Within DFT-LDA, Li5RhO4 (C2/m) is found to have a density of states within about 0.2 eV of the Fermi level of 0.481 states/eV per atom, a spin polarisation near the Fermi level of -98.12 % and a largest spin moment on one atom of 1.212 μB.
Within DFT (PBEsol), Nb3Ru4Ti (I4/mmm) is found to have a density of states within about 0.2 eV of the Fermi level of 0.914 states/eV per atom, a shear modulus (Hill average) of 82.20 GPa, a Young's modulus (Hill average) of 222.2 GPa, an elastic constant C11 of 348.8 GPa, an elastic constant C12 of 201.0 GPa and an elastic constant C13 of 204.0 GPa.
Hg2SSnTe2 (P3m1) was studied in r2SCAN meta-GGA, where its density of states within about 0.2 eV of the Fermi level equals 0.070 states/eV per atom, its shear modulus (Hill average) equals 11.85 GPa, its Young's modulus (Hill average) equals 31.86 GPa, its elastic constant C11 equals 63.94 GPa, its elastic constant C12 equals 42.75 GPa and its elastic constant C13 equals 15.66 GPa.
Ge2TaTi6 (P-62m) was studied in r²SCAN-L, where its density of states within about 0.2 eV of the Fermi level equals 0.847 states/eV per atom.
Within MS-B86bl, S3SeVZr (Pm) (+1.5% [010] uniaxial strain, lateral dimensions fixed) is found to have a density of states within about 0.2 eV of the Fermi level of 0.295 states/eV per atom, a spin polarisation near the Fermi level of 77.82 % and a largest spin moment on one atom of 1.298 μB.
Within r²SCAN+D3(BJ), C4V2WZr (C2/m) is found to have a density of states within about 0.2 eV of the Fermi level of 0.404 states/eV per atom.
Ti2SnSe6 (P-31m) was studied in DFT-LDA, where its density of states within about 0.2 eV of the Fermi level equals 0.382 states/eV per atom.
Within r2SCAN meta-GGA, Hf2RhV3 (R-3m) (+1% (0001) biaxial strain) is found to have a density of states within about 0.2 eV of the Fermi level of 0.519 states/eV per atom, an energy relative to the unstrained cell of 2.387 meV/atom and a mean in-plane stress, positive in tension of 2.325 GPa.